Computed values

crystal	space group	functional	electron effective mass [m_e]
Mg₇SiN₆	Ibam	r2SCAN meta-GGA	0.29